Relaxed structures from a DFT study of these cases:
- the reaction Hf(CF3COO)3* + F* + CF3COOH(g) → Hf(CF3COO)4* + HF(g) at a top Hf atom (originally bonded to 6 F) on HfF4(100)
- the reaction Hf(CF3COO)4* → Hf vacancy + Hf(CF3COO)4(g) at a top Hf atom (originally bonded to 6 F) on HfF4(100)
- the reaction Hf* + 4 F* → Hf vacancy + HfF4(g) at a top Hf atom (originally bonded to 6 F) on HfF4(100)
- the reaction Hf* + 4 F* + 4 CF3COOH(g) → Hf vacancy + Hf(CF3COO)4(g) + 4 HF(g) at a top Hf atom (originally bonded to 6 F) on HfF4(100)
- the etch reaction HfF4(s) + 4 CF3COOH(g) → Hf(CF3COO)4(g) + 4 HF(g) of bulk HfF4 (C2/c)
- a top Hf atom (originally bonded to 6 F) carrying 3 CF3COO (the surface has 3 F fewer) on HfF4(100)
- a top Hf atom (originally bonded to 6 F) carrying 4 CF3COO (the surface has 4 F fewer) on HfF4(100)

They can include metastable forms and reference structures, such as a clean host or a free molecule. Learned potentials proposed many of the starting structures, and made any amorphous part.

A slab (C8F136Hf32O8), relaxed in r2SCAN+rVV10 with the first 54 atoms held:
184
Lattice="12.5099 0 0 -3.1301 12.1119 0 0 0 32.5" pbc="T T F"
F 6.862 3.337 6
F -0.847 4.198 6.009
F -0.958 9.393 6
F 3.844 10.254 6.009
F 12.185 1.041 6.611
F 3.534 3.062 6.595
F 4.365 7.097 6.611
F 8.224 9.118 6.595
F 9.27 5.714 6.898
F 1.45 11.769 6.898
F 7.005 0.626 7.086
F -0.815 6.682 7.086
F 9.272 3.13 7.294
F 1.452 9.186 7.294
Hf 7.364 2.529 7.61
Hf 10.753 4.718 7.566
Hf -0.456 8.585 7.61
Hf 2.933 10.774 7.566
F 1.586 2.205 8.095
F 6.276 8.261 8.095
F 4.196 5.037 8.199
F 8.885 11.093 8.199
F 5.468 2.561 8.308
F 10.158 8.617 8.308
F 11.482 2.902 8.389
F 3.661 8.958 8.389
Hf -0.117 1.059 8.47
Hf 3.429 3.119 8.461
Hf 4.573 7.115 8.47
Hf 8.118 9.175 8.461
F 7.421 4.031 8.985
F -0.319 5.206 9.028
F -0.399 10.087 8.985
F 4.371 11.262 9.028
F 1.973 4.347 9.243
F 6.662 10.404 9.243
F 10.512 0.708 9.254
F 3.602 1.217 9.28
F 8.157 1.512 9.276
F 6.129 6.044 9.302
F 2.691 6.764 9.254
F 8.292 7.274 9.28
F 0.337 7.568 9.277
F -1.691 12.1 9.302
F 9.638 5.04 9.384
F 1.818 11.096 9.384
F 0.243 1.979 10.409
F 4.248 3.604 10.396
Hf 7.881 5.522 10.368
Hf 1.084 5.927 10.354
F 4.932 8.034 10.41
F 8.938 9.661 10.396
Hf 0.06 11.578 10.368
Hf 5.774 11.983 10.354
F 7.153 0.326 11.402
F 8.648 3.898 11.445
F 6.286 4.605 11.422
F 2.771 5.402 11.42
F -0.649 6.358 11.435
F -1.529 10.634 11.412
F 7.458 11.45 11.427
F 4.675 0.399 11.484
F 2.283 0.9 11.524
F 9.43 1.509 11.528
F 0.605 4.202 11.46
F 9.35 6.445 11.52
F 6.976 6.986 11.503
F 1.632 7.588 11.493
F 0.848 9.977 11.465
F 5.289 10.261 11.459
F -0.001 0.38 12.324
Hf 0.912 2.272 12.342
F 2.779 3.064 12.32
Hf 4.377 4.424 12.313
F 4.681 6.446 12.344
Hf 5.608 8.321 12.327
Hf 9.09 10.479 12.311
F 7.476 9.143 12.36
F 11.422 2.554 12.736
F 3.614 8.631 12.741
F 5.168 2.573 12.753
F 9.851 8.624 12.762
F 10.365 4.744 13.01
Hf 5.955 0.707 13.096
F 7.548 2.07 13.139
Hf 9.422 2.895 13.109
Hf 10.66 6.765 13.144
F -0.273 8.123 13.078
Hf 1.605 8.91 13.113
F 2.515 10.806 13.085
F 4.008 0.515 13.932
F 5.668 4.777 13.936
F 5.627 9.649 13.947
F -2.116 10.829 13.938
F 4.508 11.817 13.866
F 9.743 1.015 14.038
F 1.588 1.206 14.014
F 0.906 3.612 13.959
F 8.08 4.223 13.994
F 3.152 4.814 13.962
F -0.256 5.792 14.047
F 8.778 6.548 14.039
F 1.882 7.023 13.985
F 6.327 7.257 13.995
F 0.271 10.221 14.024
F 7.874 10.967 13.983
F 10.151 3.279 15.025
Hf 6.115 11.345 15.013
F 6.07 1.32 15.061
Hf 1.472 5.251 15.137
Hf 7.126 5.693 15.113
F -1.706 7.572 15.087
F 2.34 9.255 15.058
Hf -0.622 11.762 15.096
F 8.306 0.704 16.149
F 6.7 3.825 16.136
F 6.993 9.82 16.128
F 4.528 10.402 16.109
F -0.201 4.462 16.219
F 2.99 6.042 16.17
F 5.463 6.063 16.23
F 0.589 6.867 16.24
F -1.047 9.968 16.225
F 1.142 11.263 16.17
F -2.368 12.075 16.207
F 2.859 1.252 16.272
F 2.137 3.655 16.285
F 8.794 5.21 16.304
F 7.637 7.329 16.254
F 10.601 0.057 16.393
Hf 2.675 10.086 16.942
Hf 6.894 1.945 16.982
Hf 10.407 4.151 16.956
Hf -0.88 8.07 17.013
F 3.427 8.184 17.047
F 11.348 2.304 17.075
F 4.908 2.269 17.171
F 8.762 2.868 17.221
F 10.866 6.147 17.317
F 9.619 8.453 17.306
F 0.97 9.066 17.426
F 3.121 12.055 17.391
F 4.122 4.465 17.652
F 5.742 8.048 17.685
Hf 12.026 0.544 17.756
Hf 7.627 8.826 17.784
Hf 3.043 2.644 17.99
Hf 4.271 6.465 17.958
F 8.846 10.64 18.01
F 1.078 1.726 18.177
O 2.208 6.286 18.572
F 3.344 0.931 18.787
F 10.441 4.044 18.829
O 6.273 5.753 18.774
F 6.926 2.021 18.853
O 1.699 4.126 18.941
F -0.856 8.094 18.895
O 3.213 9.91 18.929
O 7.911 7.257 19.094
F 6.74 9.851 19.128
C 1.665 5.347 19.204
C 7.282 6.19 19.347
F 11.235 0.705 19.446
O 4.121 7.945 19.576
C 3.805 9.128 19.738
O 3.966 3.159 19.836
O 4.143 5.408 20.043
F 7.734 4.081 20.331
F -0.436 5.576 20.295
C 4.159 4.236 20.462
C 7.843 5.385 20.546
C 0.871 5.743 20.479
F 9.107 5.693 20.794
F 1.108 7.007 20.814
F 4.508 11.019 20.983
C 4.114 9.758 21.119
F 1.268 4.954 21.486
F 7.1 5.714 21.615
F 5.05 9.069 21.757
F 2.986 9.733 21.844
C 4.406 4.025 21.98
F 5.553 3.362 22.16
F 3.414 3.293 22.497
F 4.466 5.18 22.633

A slab (C8F136Hf32O8), relaxed in r2SCAN+rVV10 with the first 54 atoms held:
184
Lattice="12.5099 0 0 -3.1301 12.1119 0 0 0 32.5" pbc="T T F"
F 6.862 3.337 6
F -0.847 4.198 6.009
F -0.958 9.393 6
F 3.844 10.254 6.009
F 12.185 1.041 6.611
F 3.534 3.062 6.595
F 4.365 7.097 6.611
F 8.224 9.118 6.595
F 9.27 5.714 6.898
F 1.45 11.769 6.898
F 7.005 0.626 7.086
F -0.815 6.682 7.086
F 9.272 3.13 7.294
F 1.452 9.186 7.294
Hf 7.364 2.529 7.61
Hf 10.753 4.718 7.566
Hf -0.456 8.585 7.61
Hf 2.933 10.774 7.566
F 1.586 2.205 8.095
F 6.276 8.261 8.095
F 4.196 5.037 8.199
F 8.885 11.093 8.199
F 5.468 2.561 8.308
F 10.158 8.617 8.308
F 11.482 2.902 8.389
F 3.661 8.958 8.389
Hf -0.117 1.059 8.47
Hf 3.429 3.119 8.461
Hf 4.573 7.115 8.47
Hf 8.118 9.175 8.461
F 7.421 4.031 8.985
F -0.319 5.206 9.028
F -0.399 10.087 8.985
F 4.371 11.262 9.028
F 1.973 4.347 9.243
F 6.662 10.404 9.243
F 10.512 0.708 9.254
F 3.602 1.217 9.28
F 8.157 1.512 9.276
F 6.129 6.044 9.302
F 2.691 6.764 9.254
F 8.292 7.274 9.28
F 0.337 7.568 9.277
F -1.691 12.1 9.302
F 9.638 5.04 9.384
F 1.818 11.096 9.384
F 0.243 1.979 10.409
F 4.248 3.604 10.396
Hf 7.881 5.522 10.368
Hf 1.084 5.927 10.354
F 4.932 8.034 10.41
F 8.938 9.661 10.396
Hf 0.06 11.578 10.368
Hf 5.774 11.983 10.354
F 7.154 0.325 11.404
F 8.649 3.899 11.446
F 6.286 4.605 11.421
F 2.772 5.403 11.419
F -0.649 6.358 11.435
F -1.53 10.635 11.412
F 7.459 11.45 11.426
F 4.675 0.4 11.484
F 2.283 0.901 11.524
F 9.43 1.509 11.528
F 0.606 4.202 11.46
F 9.35 6.445 11.519
F 6.977 6.986 11.504
F 1.631 7.587 11.494
F 0.846 9.976 11.465
F 5.29 10.261 11.459
F -0.001 0.38 12.325
Hf 0.912 2.271 12.342
F 2.78 3.064 12.32
Hf 4.377 4.424 12.313
F 4.682 6.445 12.343
Hf 5.608 8.321 12.327
Hf 9.09 10.479 12.311
F 7.476 9.143 12.362
F 11.422 2.555 12.735
F 3.614 8.631 12.739
F 5.168 2.573 12.752
F 9.851 8.624 12.762
F 10.363 4.745 13.013
Hf 5.955 0.708 13.098
F 7.549 2.068 13.138
Hf 9.422 2.894 13.11
Hf 10.66 6.765 13.144
F -0.274 8.123 13.078
Hf 1.605 8.911 13.113
F 2.515 10.806 13.079
F 4.009 0.513 13.934
F 5.668 4.777 13.936
F 5.623 9.651 13.944
F -2.116 10.829 13.939
F 4.503 11.817 13.873
F 9.743 1.013 14.039
F 1.59 1.205 14.014
F 0.907 3.61 13.96
F 8.078 4.22 13.994
F 3.15 4.815 13.96
F -0.253 5.791 14.043
F 8.773 6.549 14.036
F 1.882 7.028 13.988
F 6.326 7.259 13.996
F 0.272 10.22 14.026
F 7.874 10.971 13.981
F 10.15 3.275 15.025
Hf 6.115 11.344 15.015
F 6.069 1.327 15.062
Hf 1.472 5.251 15.135
Hf 7.127 5.692 15.112
F -1.709 7.565 15.087
F 2.348 9.262 15.055
Hf -0.623 11.763 15.098
F 8.306 0.709 16.147
F 6.7 3.828 16.14
F 7.006 9.808 16.107
F 4.538 10.401 16.119
F -0.203 4.459 16.215
F 2.989 6.042 16.166
F 5.46 6.065 16.226
F 0.587 6.864 16.241
F -1.05 9.965 16.223
F 1.139 11.262 16.174
F -2.368 12.076 16.21
F 2.86 1.254 16.273
F 2.135 3.657 16.289
F 8.801 5.208 16.298
F 7.638 7.32 16.262
F 10.594 0.043 16.407
Hf 2.676 10.085 16.942
Hf 6.895 1.946 16.984
Hf 10.409 4.148 16.956
Hf -0.882 8.068 17.013
F 3.427 8.184 17.045
F 11.341 2.295 17.068
F 4.909 2.267 17.18
F 8.76 2.872 17.225
F 10.867 6.143 17.323
F 9.617 8.448 17.306
F 0.97 9.064 17.42
F 3.121 12.055 17.386
F 4.123 4.466 17.649
F 5.742 8.051 17.676
Hf 12.026 0.542 17.76
Hf 7.624 8.833 17.777
Hf 3.04 2.648 17.991
Hf 4.274 6.466 17.955
F 8.857 10.636 18.013
F 1.072 1.737 18.171
O 2.214 6.287 18.568
F 3.331 0.934 18.791
F 10.455 4.033 18.828
O 6.277 5.759 18.769
F 6.932 2.01 18.855
F -0.856 8.096 18.894
O 3.213 9.909 18.93
O 1.703 4.13 18.952
O 7.896 7.28 19.11
F 6.716 9.89 19.084
C 1.666 5.354 19.205
C 7.281 6.201 19.348
F 11.251 0.7 19.458
O 4.128 7.946 19.572
C 3.813 9.129 19.735
O 3.973 3.16 19.835
O 4.15 5.409 20.041
F 7.748 4.084 20.306
F -0.443 5.599 20.271
C 4.166 4.238 20.46
C 7.854 5.386 20.534
C 0.863 5.766 20.468
F 9.12 5.695 20.773
F 1.098 7.034 20.789
F 4.456 11.037 20.991
C 4.137 9.755 21.114
F 1.247 4.99 21.489
F 7.12 5.702 21.614
F 5.133 9.107 21.705
F 3.04 9.652 21.88
C 4.414 4.025 21.977
F 5.554 3.351 22.156
F 3.414 3.306 22.497
F 4.489 5.181 22.629

A slab (C8F136Hf32O8), relaxed in r2SCAN+rVV10 with the first 54 atoms held:
184
Lattice="12.5099 0 0 -3.1301 12.1119 0 0 0 32.5" pbc="T T F"
F 6.862 3.337 6
F -0.847 4.198 6.009
F -0.958 9.393 6
F 3.844 10.254 6.009
F 12.185 1.041 6.611
F 3.534 3.062 6.595
F 4.365 7.097 6.611
F 8.224 9.118 6.595
F 9.27 5.714 6.898
F 1.45 11.769 6.898
F 7.005 0.626 7.086
F -0.815 6.682 7.086
F 9.272 3.13 7.294
F 1.452 9.186 7.294
Hf 7.364 2.529 7.61
Hf 10.753 4.718 7.566
Hf -0.456 8.585 7.61
Hf 2.933 10.774 7.566
F 1.586 2.205 8.095
F 6.276 8.261 8.095
F 4.196 5.037 8.199
F 8.885 11.093 8.199
F 5.468 2.561 8.308
F 10.158 8.617 8.308
F 11.482 2.902 8.389
F 3.661 8.958 8.389
Hf -0.117 1.059 8.47
Hf 3.429 3.119 8.461
Hf 4.573 7.115 8.47
Hf 8.118 9.175 8.461
F 7.421 4.031 8.985
F -0.319 5.206 9.028
F -0.399 10.087 8.985
F 4.371 11.262 9.028
F 1.973 4.347 9.243
F 6.662 10.404 9.243
F 10.512 0.708 9.254
F 3.602 1.217 9.28
F 8.157 1.512 9.276
F 6.129 6.044 9.302
F 2.691 6.764 9.254
F 8.292 7.274 9.28
F 0.337 7.568 9.277
F -1.691 12.1 9.302
F 9.638 5.04 9.384
F 1.818 11.096 9.384
F 0.243 1.979 10.409
F 4.248 3.604 10.396
Hf 7.881 5.522 10.368
Hf 1.084 5.927 10.354
F 4.932 8.034 10.41
F 8.938 9.661 10.396
Hf 0.06 11.578 10.368
Hf 5.774 11.983 10.354
F 7.152 0.325 11.399
F 8.646 3.899 11.446
F 6.285 4.606 11.421
F 2.77 5.402 11.421
F -0.648 6.36 11.438
F -1.528 10.634 11.412
F 7.457 11.449 11.428
F 4.675 0.397 11.485
F 2.283 0.9 11.525
F 9.429 1.509 11.529
F 0.604 4.202 11.459
F 9.35 6.446 11.519
F 6.976 6.985 11.503
F 1.633 7.589 11.491
F 0.852 9.977 11.465
F 5.289 10.261 11.46
F -0.002 0.379 12.323
Hf 0.911 2.272 12.341
F 2.778 3.064 12.318
Hf 4.377 4.424 12.313
F 4.68 6.445 12.342
Hf 5.608 8.321 12.327
Hf 9.091 10.478 12.31
F 7.477 9.142 12.359
F 11.422 2.553 12.735
F 3.615 8.631 12.745
F 5.167 2.573 12.753
F 9.852 8.624 12.762
F 10.364 4.744 13.004
Hf 5.957 0.707 13.095
F 7.547 2.072 13.134
Hf 9.422 2.896 13.11
Hf 10.659 6.764 13.146
F -0.272 8.121 13.084
Hf 1.605 8.909 13.113
F 2.518 10.805 13.093
F 4.011 0.521 13.932
F 5.67 4.777 13.935
F 5.632 9.648 13.948
F -2.119 10.83 13.939
F 4.516 11.82 13.858
F 9.741 1.021 14.043
F 1.588 1.206 14.014
F 0.905 3.613 13.959
F 8.082 4.219 14.003
F 3.155 4.81 13.964
F 8.776 6.545 14.037
F 1.882 7.015 13.978
F 6.325 7.256 13.992
F 0.269 10.229 14.012
F 7.873 10.964 13.985
F -0.261 5.789 14.052
F 10.163 3.287 15.024
Hf 6.115 11.346 15.012
F 6.079 1.318 15.061
Hf 1.472 5.25 15.137
Hf 7.124 5.694 15.114
F -1.71 7.57 15.088
F 2.323 9.243 15.062
Hf -0.62 11.763 15.092
F 6.697 3.827 16.139
F 4.512 10.4 16.091
F 8.308 0.691 16.161
F -0.196 4.465 16.229
F 2.986 6.042 16.173
F 5.461 6.067 16.233
F 0.59 6.873 16.236
F 7.632 7.34 16.243
F 6.975 9.835 16.153
F -1.041 9.965 16.216
F 1.144 11.262 16.164
F -2.36 12.071 16.212
F 2.864 1.253 16.268
F 2.141 3.652 16.281
F 8.791 5.218 16.309
F 10.617 0.072 16.374
Hf 2.673 10.085 16.943
Hf 6.896 1.944 16.98
Hf 10.405 4.157 16.956
Hf -0.879 8.072 17.013
F 11.347 2.314 17.096
F 3.429 8.184 17.05
F 4.912 2.269 17.169
F 8.763 2.866 17.201
F 10.869 6.151 17.32
F 9.619 8.457 17.299
F 0.97 9.068 17.433
F 3.118 12.055 17.393
F 4.122 4.465 17.652
F 5.744 8.047 17.696
Hf 12.028 0.546 17.753
Hf 7.631 8.819 17.789
Hf 3.046 2.641 17.987
Hf 4.269 6.464 17.964
F 8.834 10.641 18.005
F 1.083 1.721 18.175
O 2.202 6.284 18.576
F 3.35 0.928 18.783
F 10.401 4.057 18.83
O 6.265 5.75 18.777
F 6.935 2.024 18.851
O 1.701 4.119 18.931
F -0.865 8.112 18.895
O 3.217 9.912 18.928
O 7.93 7.23 19.074
C 1.659 5.339 19.2
F 6.767 9.811 19.171
C 7.282 6.179 19.345
F 11.24 0.7 19.445
O 4.114 7.944 19.581
C 3.803 9.129 19.74
O 3.967 3.157 19.835
O 4.133 5.406 20.045
F -0.46 5.605 20.242
F 7.709 4.08 20.36
C 4.151 4.234 20.463
C 0.847 5.722 20.467
C 7.822 5.385 20.561
F 9.084 5.689 20.824
F 1.116 6.967 20.845
F 4.556 11.009 20.97
C 4.114 9.765 21.118
F 1.189 4.891 21.459
F 7.065 5.731 21.616
F 5.015 9.052 21.779
F 2.976 9.793 21.827
C 4.384 4.025 21.984
F 5.534 3.372 22.178
F 3.392 3.287 22.491
F 4.428 5.182 22.636

A slab (C8F136Hf32O8), relaxed in r2SCAN+rVV10 with the first 54 atoms held:
184
Lattice="12.5099 0 0 -3.1301 12.1119 0 0 0 32.5" pbc="T T F"
F 6.862 3.337 6
F -0.847 4.198 6.009
F -0.958 9.393 6
F 3.844 10.254 6.009
F 12.185 1.041 6.611
F 3.534 3.062 6.595
F 4.365 7.097 6.611
F 8.224 9.118 6.595
F 9.27 5.714 6.898
F 1.45 11.769 6.898
F 7.005 0.626 7.086
F -0.815 6.682 7.086
F 9.272 3.13 7.294
F 1.452 9.186 7.294
Hf 7.364 2.529 7.61
Hf 10.753 4.718 7.566
Hf -0.456 8.585 7.61
Hf 2.933 10.774 7.566
F 1.586 2.205 8.095
F 6.276 8.261 8.095
F 4.196 5.037 8.199
F 8.885 11.093 8.199
F 5.468 2.561 8.308
F 10.158 8.617 8.308
F 11.482 2.902 8.389
F 3.661 8.958 8.389
Hf -0.117 1.059 8.47
Hf 3.429 3.119 8.461
Hf 4.573 7.115 8.47
Hf 8.118 9.175 8.461
F 7.421 4.031 8.985
F -0.319 5.206 9.028
F -0.399 10.087 8.985
F 4.371 11.262 9.028
F 1.973 4.347 9.243
F 6.662 10.404 9.243
F 10.512 0.708 9.254
F 3.602 1.217 9.28
F 8.157 1.512 9.276
F 6.129 6.044 9.302
F 2.691 6.764 9.254
F 8.292 7.274 9.28
F 0.337 7.568 9.277
F -1.691 12.1 9.302
F 9.638 5.04 9.384
F 1.818 11.096 9.384
F 0.243 1.979 10.409
F 4.248 3.604 10.396
Hf 7.881 5.522 10.368
Hf 1.084 5.927 10.354
F 4.932 8.034 10.41
F 8.938 9.661 10.396
Hf 0.06 11.578 10.368
Hf 5.774 11.983 10.354
F 7.161 0.321 11.417
F 8.647 3.898 11.436
F 6.284 4.605 11.439
F 2.784 5.411 11.416
F -0.658 6.347 11.439
F 5.29 10.257 11.447
F -1.529 10.635 11.389
F 7.46 11.453 11.423
F 4.679 0.395 11.493
F 2.287 0.907 11.51
F 9.43 1.514 11.518
F 0.618 4.206 11.461
F 9.337 6.44 11.536
F 6.975 6.983 11.512
F 1.627 7.588 11.488
F 0.845 9.983 11.481
F 0.001 0.385 12.328
Hf 0.913 2.265 12.339
F 2.779 3.07 12.322
Hf 4.374 4.421 12.315
Hf 5.612 8.327 12.333
Hf 9.097 10.481 12.3
F 4.696 6.442 12.369
F 7.479 9.144 12.356
F 11.418 2.574 12.716
F 3.614 8.617 12.725
F 9.84 8.617 12.747
F 5.168 2.573 12.771
F 10.336 4.753 13.033
Hf 5.958 0.698 13.114
F 7.552 2.065 13.148
Hf 9.416 2.895 13.102
F -0.278 8.121 13.056
Hf 1.611 8.905 13.113
F 2.533 10.794 13.083
Hf 10.649 6.773 13.152
F 4.023 0.48 13.947
F 5.625 9.68 13.919
F -2.059 10.804 13.885
F 4.51 11.834 13.909
F 9.778 1.001 14.001
F 1.633 1.21 13.984
F 0.892 3.603 13.958
F 8.031 4.241 13.962
F 3.136 4.827 13.962
F 5.627 4.778 13.987
F -0.279 5.785 14.049
F 1.863 7.02 13.983
F 6.337 7.263 14.037
F 7.916 10.971 13.965
F 8.768 6.566 14.101
F 0.315 10.173 14.091
F 10.083 3.254 15.02
F 2.454 9.229 15.047
Hf 6.172 11.371 15.02
F 6.073 1.336 15.079
Hf 1.448 5.233 15.122
Hf 7.102 5.662 15.127
F -1.702 7.636 15.075
Hf -0.639 11.752 15.116
F 7.074 9.685 15.955
F -2.453 12.101 16.044
F 8.357 0.769 16.127
F 4.624 10.439 16.134
F 6.661 3.841 16.176
F -0.199 4.444 16.219
F 2.954 6.1 16.183
F 0.572 6.835 16.206
F -1.004 9.996 16.249
F 1.203 11.251 16.177
F 2.862 1.228 16.286
F 2.169 3.697 16.277
F 8.785 5.168 16.282
F 5.449 6.155 16.307
F 7.607 7.271 16.406
F 7.505 12.043 16.435
Hf 2.739 10.089 16.904
Hf 6.904 1.935 16.999
Hf 10.423 4.09 16.973
Hf -0.842 8.073 16.997
F 3.728 8.228 17.046
F 11.303 2.262 17.055
F 4.911 2.226 17.202
F 10.828 6.173 17.24
F 8.727 2.901 17.294
F 9.681 8.644 17.331
F 1.062 8.977 17.318
F 3.192 12.031 17.399
F 4.11 4.427 17.647
Hf 7.672 8.847 17.678
Hf 12.151 0.458 17.869
F 1.049 1.943 18.005
Hf 3.014 2.592 17.998
Hf 4.075 6.394 17.979
F 5.917 9.136 18.367
F 8.163 10.623 18.356
O 2.062 6.213 18.548
F -2.063 11.529 18.586
O 6.099 6.391 18.72
F 3.309 0.919 18.823
F 10.478 4.12 18.846
F 6.919 1.983 18.874
F -0.767 8.024 18.873
O 3.021 9.862 18.933
O 1.69 4.073 19.076
O 7.964 7.464 19.23
C 1.588 5.289 19.277
F 11.206 0.959 19.424
C 7.13 6.536 19.401
O 3.897 7.885 19.579
O 3.977 3.118 19.849
C 3.497 9.038 19.771
O 4.088 5.367 20.031
F 7.042 4.314 20.164
F -0.474 5.627 20.414
C 4.114 4.197 20.471
C 7.442 5.53 20.53
C 0.84 5.74 20.563
F 8.733 5.506 20.807
F 1.142 7.004 20.859
C 3.577 9.596 21.213
F 4.323 10.704 21.215
F 1.231 4.962 21.576
F 6.764 5.91 21.618
F 2.351 9.9 21.638
C 4.283 4.017 22.006
F 4.119 8.709 22.038
F 5.448 3.418 22.276
F 3.3 3.24 22.469
F 4.24 5.183 22.643
